Simulation summary

crystal, space group, system, functional, remark, lattice contribution to the thermal conductivity along a within one grain of size 100 nm [W m-1 K-1], κL ∥ b (within one 100 nm grain) [W m-1 K-1], phonon thermal conductivity in the c direction inside one 100 nm grain [W m-1 K-1]
BiCrTeO6, P-31c, at 300 K, r2SCAN+U, -, 5.3, 5.3, 3.6
Mg14CoMnO16, P4/mmm, at 600 K, r2SCAN+U, -, 7.5, 7.5, 8.2
Ba4AlSbO8, Cmmm, at 600 K, DFT-r2SCAN, -, 2.2, 1.6, 2.2
Ba2AgSbO6, "I4/m, no. 87", 300 K, DFT-r2SCAN, -, 2.1, 2.1, 0.97
CsPt2Se3, R-3m, at 300 K, r2SCAN+rVV10, -, 2.5, 2.5, 0.39
La4N2Te2S, "C2/m, no. 12", 300 K, r2SCAN+rVV10, -, 2.0, 4.3, 1.6
thorium nitride iodide, "P4/nmm, no. 129", 300 K, r2SCAN+rVV10, -, 8.8, 8.8, 0.74
GeAsS, "Pnna, no. 52", 300 K, r2SCAN+rVV10, -, 4.0, 4.2, 0.51
ordered CuGa0.5Al0.5Te2, "I-42m, no. 121", 600 K, r2SCAN+rVV10, -, 3.2, 3.2, 2.4
LiHgPO4, "P-42_1m, no. 113", 300 K, r2SCAN+rVV10, -, 4.2, 4.2, 1.1
ZrOTe, "P4/nmm, no. 129", 300 K, r2SCAN+rVV10, -, 8.3, 8.3, 0.57
AuGeS, "Pmn2_1, no. 31", 300 K, DFT-r2SCAN, "metallic, and in good metals electrons carry most of the heat; the lattice part leaves out scattering by electrons, so may be too high", 2.5, 1.8, 2.6
HfTi2Ni3PdAs4, Pm, at 600 K, DFT-r2SCAN, "metallic, and in good metals electrons carry most of the heat; the lattice part leaves out scattering by electrons, so may be too high", 1.3, 2.0, 1.7
Ca3AlSb3, "Pnma, no. 62", 600 K, r2SCAN+rVV10, -, 0.81, 1.2, 0.56
ScSnF7, P21/c, at 300 K, DFT-r2SCAN, -, 1.6, 1.9, 1.8
Tl2ZrS3, "P2_1/m, no. 11", 300 K, r2SCAN+rVV10, -, 0.52, 1.6, 0.45
cerium sulfide iodide, "Pbca, no. 61", 300 K, r2SCAN+rVV10, -, 1.3, 0.64, 1.3
erbium phosphate, "I4_1/amd, no. 141", 300 K, DFT-r2SCAN, -, 8.0, 8.0, 9.8
BiAsSe, "Pnma, no. 62", 600 K, r2SCAN+rVV10, -, 0.67, 1.8, 0.44
Y4N2Se2S, "C2/m, no. 12", 600 K, DFT-r2SCAN, -, 2.0, 3.3, 1.9
vanadyl molybdate, "Cm, no. 8", 600 K, r2SCAN+U, -, 2.2, 5.3, 2.4
Ba3MnRu2O9, "P-3m1, no. 164", 600 K, r2SCAN+U, -, 2.2, 2.2, 2.0
La4N2S3, C2/c, at 600 K, DFT-r2SCAN, -, 0.76, 0.97, 0.90
Ba3MgGe2, Ibam, at 300 K, DFT-r2SCAN, -, 0.80, 0.77, 0.91